Task: estimate the r2SCAN+rVV10 with HSE06 band edges result for AuSn(101̄0) (P6₃/mmc) on CuInS₂(101) (I4̄2d) (remark: this method failed a lab check: a barrier's change between two metals on one substrate).
Answer: electron barrier 0.39 eV and hole barrier 0.80 eV

Task: estimate the r2SCAN+rVV10 result for VNi₃(101) (I4/mmm) on Zr(0001) (P6₃/mmc).
Answer: work of separation 5.02 J/m², shortest distance across 2.33 Å and contact potential 0.28 eV

Q: What does r2SCAN give for amorphous SiO₂/predominantly crystalline HfO₂ with an oxide layer of 50% magnesium and 50% titanium (remark: a learned potential made the glass)?
A: The threshold shift is -0.203 V, the added thickness is 1.973 Å and the energy per cation from its crystalline oxide is 0.163 eV.

Q: What does r2SCAN+rVV10 give for Co₂AlSi₂(0001) (P3̄m1) on Ga(001) (Cmce)?
A: The work of separation is 1.89 J/m², the shortest distance across is 2.34 Å and the contact potential is 0.80 eV.

Task: estimate the HSE06 with r2SCAN's spin-orbit shift result for WSeS on MoS2.
Answer: computed lower sheet's gap 2.074 eV and computed upper sheet's gap 1.904 eV

Q: What does r2SCAN+rVV10 give for ErMg(110) (Pm3̄m) on ZrSe₂(0001) (P3̄m1) (remark: this method failed a lab check: work of separation)?
A: The work of separation is 1.71 J/m².

Task: estimate the r2SCAN+rVV10 with HSE06 band edges result for Fm-3m Ac(110) on R-3c AlF3(10-14) (remark: this method failed a lab check: a barrier's change between two metals on one substrate).
Answer: electron barrier 2.41 eV and hole barrier 8.33 eV

Task: estimate the r2SCAN+rVV10 with HSE06 band edges result for the InP(110) (F4̄3m)/AlInP₂(100) (P4̄m2) [zincblende (110)] heterojunction.
Answer: valence offset (film less substrate) 0.26 eV and conduction offset (film less substrate) -0.54 eV

Task: estimate the r2SCAN+rVV10 with HSE06 band edges result for Pmc21 InGaN2(010) [wurtzite (10-10)] on P63mc ZnO(10-10).
Answer: valence offset (film less substrate) 1.02 eV and conduction offset (film less substrate) 0.09 eV

Q: What does r2SCAN give for an YB₂ contact to ZnS(110)?
A: The interface energy is -0.23 J/m².

Task: estimate the r2SCAN+rVV10 result for the interface between Cu₃Au(111) and SiC(101̄0) (4H type) (remark: this method failed its lab check).
Answer: work of separation 2.53 J/m², work of adhesion (at most twice the metal's surface energy) 2.53 J/m² and contact angle 56 degrees

Task: estimate the r2SCAN with HSE06 band edges result for the a-ZrO₂–crystalline Hf₃Al interface, interfacial oxygen 4.5 nm⁻² (remark: a learned potential made the glass; doubtful).
Answer: hole barrier 4.339 eV